Computed values

HSE06 ΔSCF on r2SCAN geometries gives an In atom (with a share of the trapped electrons; neighbours O at 2.16, 2.21 and 2.33 Å; H at 1.91 Å; nearest metal Ga at 2.55 Å; 1.74 Å from the defect) at an O vacancy holding one H (charge -1; as H on metal; the missing O was bonded to 2 In, 1 Ga and 1 Zn; nearest metals In at 1.7 Å, Zn at 2.2 Å, Ga at 2.3 Å, In at 3.1 Å and Ga at 3.4 Å) in amorphous In-Ga-Zn oxide (In:Ga:Zn = 2:3:1) (remark: not checked against measurements; a learned potential made the glass; it may ionize in a larger cell; metals trap two of the electrons, and in HSE06 such forms are almost never as stable as charge +1; without the cell's charged background, about 0.2 eV higher per unit of positive charge) a core-level In 3d binding-energy shift (relative to its element's mean in the defect-free film) of -0.45 eV.